Calculated properties

| crystal | space group | system | functional | remark | result |
|---|---|---|---|---|---|
| NiCs<sub>5</sub>O<sub>4</sub> | Pbca, #61 | - | r2SCAN+U | - | computed band gap 1.5 eV |
| Fe<sub>3</sub>Be<sub>4</sub>Zn<sub>5</sub>Si<sub>6</sub>O<sub>24</sub> | P1, #1 | - | r2SCAN+U | - | share of the positive part of the expansion at 300 K that modes with a negative Grüneisen parameter cancel, by r2SCAN+U 7 %; mean linear thermal expansion at 300 K in the full quasi-harmonic approximation by r2SCAN+U 4.4 10⁻⁶/K; thermoelastic relaxation strength at 300 K by r2SCAN+U 2.46 parts per thousand |
| SrNa<sub>3</sub>O | P4/nmm, #129 | - | DFT (r2SCAN) | - | shear modulus 11 GPa; Young's modulus 26 GPa |
| sodium hexafluorohafnate | P-62m, #189 | - | DFT (r2SCAN) | - | volume 11 Å³ per atom |
| Ba3Ti3O8 | P-1 | - | r2SCAN+U | - | largest atomic moment 0.64 μB; magnetisation 0.00 T; lead of parallel spins over the best other order -68 meV per magnetic atom |
| HfPt<sub>2</sub>O<sub>6</sub> | Pnnm, #58 | - | r2SCAN, at 300 K with vibrations | - | volume at 300 K with vibrations by r2SCAN 11.45 Å³ per atom |
| CdGe<sub>2</sub>As<sub>2</sub>Cl<sub>2</sub> | P-3m1, #164 | carriers: holes, per-atom: 0.05 | DFT (r2SCAN) | - | superconducting temperature with 0.05 holes per atom in r2SCAN 0.6 K; superconducting temperature by anisotropic theory with 0.05 holes per atom in r2SCAN 0.6 K; electron-phonon coupling λ with 0.05 holes per atom in r2SCAN 0.42; logarithmic mean energy of the phonons that couple with 0.05 holes per atom in r2SCAN 11.1 meV |
| ZnAu<sub>2</sub>Cs | R-3m, #166 | - | DFT (r2SCAN) | - | volume 30 Å³ per atom |
| Na<sub>5</sub>C<sub>4</sub>S<sub>2</sub> | P-3m1, #164 | - | DFT (r2SCAN) | - | formation energy -0.7 eV per atom |
| Ag<sub>2</sub>Ni<sub>3</sub>Mn<sub>3</sub>FePtAs<sub>2</sub>O<sub>24</sub>P<sub>4</sub> | P1, #1 | - | r2SCAN+U | - | shear modulus 48 GPa; Young's modulus 128 GPa |
| Cu<sub>2</sub>PdTe | I4/mmm, #139 | - | DFT (r2SCAN) | - | resistivity at 300 K of a square wire 8 nm wide in r2SCAN 35.4 μΩ cm |
| silver chromium thiophosphate | P312, #149 | - | DFT (r2SCAN) | - | energy above competing phases 33 meV/atom |
| AgPdAl2O4 | R-3m | - | DFT (r2SCAN) | - | volume 11 Å³ per atom |
| Zr<sub>2</sub>OS<sub>3</sub> | P2<sub>1</sub>/m, #11 | - | r2SCAN+rVV10 | - | formation energy -2.3 eV per atom |
| GaZn<sub>2</sub>Pt<sub>3</sub>(011) surface | Pmmm, #47 | - | r2SCAN+rVV10 | - | work function 5.0 eV |
| ordered InGeSiAs<sub>0.25</sub>P<sub>0.75</sub> | Cm, #8 | - | r2SCAN+rVV10 | - | formation energy -0.1 eV per atom |
| BeIn6As4Se4 | F-43m | - | r2SCAN+rVV10 | - | formation energy -0.5 eV per atom |
| Ba2LaAs2Cl | P-3m1 | - | DFT-PBEsol | - | shear modulus 22 GPa; Young's modulus 56 GPa |
| CuBTe2 | I-42d | carriers: holes | a model fitted to full electron-phonon transport (PBEsol, on bands fitted to HSE06's, with spin-orbit coupling) | - | best power factor with holes, as a mean over directions, by a model fitted to full matrix elements 55 μW/(cm K²) |
| ZnSi2Te | R3m | - | r2SCAN+rVV10 | - | magnetic moment 0.0 μB per atom |
| TcNb<sub>5</sub>Hf<sub>2</sub> | Pmm2, #25 | spin-orbit: if heavy | Eliashberg theory (on r2SCAN's linear response, with PBEsol's spin-orbit correction) | - | superconducting temperature by isotropic Eliashberg theory 8.8 K; superconducting temperature by anisotropic Eliashberg theory in r2SCAN, with any correction for spin-orbit coupling 9.5 K; electron-phonon coupling λ 0.96; logarithmic mean energy of the phonons that couple in r2SCAN, with any correction for spin-orbit coupling 13.9 meV; Sommerfeld coefficient γ in r2SCAN, with any correction for spin-orbit coupling 39.26 mJ/(mol K²); London penetration depth without defects in r2SCAN, with any correction for spin-orbit coupling 54 nm |
| IrZnSbS<sub>2</sub> | Pca2<sub>1</sub>, #29 | - | G₀W₀@r2SCAN, before the exciton | - | computed band gap by G0W0, before the exciton 2.09 eV |
| SrCuBS4 | P42/mnm | - | DFT (r2SCAN) | - | volume 23 Å³ per atom |
| MoON | P21/m | - | DFT (r2SCAN) | - | magnetic moment 0.0 μB per atom |
| Al<sub>4</sub>HfC<sub>4</sub>(20-21) surface | P6<sub>3</sub>mc, #186 | - | DFT (r2SCAN) | may be polar | surface energy 2.1 J/m² |
| HfTaNb2 | Fm-3m | - | anisotropic Eliashberg theory in PBEsol | - | superconducting temperature by anisotropic Eliashberg theory 20.5 K |
| CoScB<sub>2</sub>O<sub>6</sub> | R-3, #148 | temperature: 300 | DFT (r2SCAN) | - | lattice thermal conductivity in its best direction at 300 K by the Boltzmann equation in r2SCAN 28.57 W/(m K); mean lattice thermal conductivity with one isotope of each element at 300 K by the Boltzmann equation in r2SCAN 26.06 W/(m K); share of the heat-carrying phonons' scattering that is by four-phonon collisions at 300 K by the Boltzmann equation in r2SCAN 2.7 %; free path beyond which half of the heat is carried at 300 K by the Boltzmann equation in r2SCAN 62.6 nm; lattice thermal conductivity along a at 300 K by the Boltzmann equation in r2SCAN 28.57 W/(m K); lattice thermal conductivity along b at 300 K by the Boltzmann equation in r2SCAN 28.57 W/(m K) |
| ZnCu<sub>2</sub>SiTeSe<sub>3</sub> | Cm, #8 | - | DFT (r2SCAN) | - | density 5.42 g/cm³; energy above competing phases 30 meV/atom; cohesive energy 3.38 eV/atom |
| ordered Rb<sub>0.5</sub>K<sub>0.5</sub>GaO<sub>2</sub> | Pbca, #61 | - | r2SCAN+rVV10 | - | formation energy -2.1 eV per atom |
| triclinic ferric vanadate | P-1, #2 | - | r2SCAN+U | - | shear modulus 43 GPa; Young's modulus 113 GPa |
| bismuth scandate | R-3, #148 | - | vdW-DF-cx | - | magnetic moment 0.0 μB per atom |
| Al<sub>2</sub>NiMg | Cmcm, #63 | - | DFT (r2SCAN) | - | volume 16 Å³ per atom |